compound; case; method; remark; result
silicon vacancy near the interface of HfO2/SiO2 on the (110) surface of Si; 0.8 Å into the Si from interface 1, the upper (110) face of Si against SiO2, at a site bonded to 1 O + 3 Si; HSE06 hybrid DFT; "one site in one model; one charge is only metastable; includes a wider rearrangement of the stack; this method missed its lab check"; "(+2/+1) charge transition level above the Si VBM -0.11 eV; (+2/+1) charge transition level below the CBM of Si 1.24 eV; E(+2/+1) − E_V, with E_V of amorphous SiO2 3.43 eV; CTL (+2/+1) depth below the a-SiO2 CBM 4.04 eV; E(+2/+1) − E_V, with E_V of amorphous HfO2 2.74 eV; CTL (+2/+1) depth below the a-HfO2 CBM 2.81 eV"
a regular Si-Si bond with added Cl near the interface of SiO2 on Si(001) (model 3); 1.6 Å into the Si from interface 1; HSE06 hybrid DFT; "one site in one model; the passivant doesn't stay bonded at the defect; the defect moves or rebonds away from this site; its depth differs with its charge; this method missed its lab check"; "(+1/0) charge transition level above the Si VBM 0.26 eV; (0/-1) charge transition level above the Si VBM 0.74 eV"
regular Si-Si bond with added OH near the interface of Si4O5N2 on Si(001); 1.0 Å into the Si from interface 1; r2SCAN meta-GGA; "one site in one model; a lower structure may be missing; the defect moves or rebonds away from this site; the same calculation in HSE06 missed its lab check"; (+1/-1) charge transition level above the Si VBM 0.66 eV
near-interface N–H complex (N on the Si site) in Si3N4/Si(001); 9.0 Å into the Si from interface 2; HISS; "one site in one model; one charge is only metastable; the passivant doesn't stay bonded at the defect; the same calculation in HSE06 missed its lab check"; (+1/0) charge transition level above the Si VBM -0.18 eV
single Si vacancy in the near-interface region of Si2N2O on (001)-oriented Si; 9.0 Å into the Si from interface 2, at a site bonded to 4 Si; TASK; "one site in one model; the defect moves or rebonds away from this site; a broken-symmetry spin state; the same calculation in HSE06 missed its lab check"; (0/-1) charge transition level above the Si VBM 0.39 eV
interstitial O near the interface of Hf0.5Zr0.5O2/SiO2 on Si(001); 0.9 Å into the amorphous SiO2 from interface 1, the upper (001) face of Si against SiO2, bonded to 2 Si at charge +1, bonded to 2 Si at charge -2; HISS; "one site in one model; a metastable level in HSE06; its rebonding leaves an atom further out short of a bond; the defect moves or rebonds away from this site; not converged with the cell's size; the same calculation in HSE06 missed its lab check"; "(+1/0) charge transition level above the Si VBM 0.26 eV; (0/-1) charge transition level above the Si VBM 0.89 eV"
B on Si's site near the interface of HfO2 on Si(001); 0.0 Å into the amorphous HfO2 from interface 1, the upper (001) face of Si against HfO2; HISS; "one site in one model; includes a wider rearrangement of the stack; the same calculation in HSE06 missed its lab check"; (+1/-1) charge transition level above the Si VBM 0.94 eV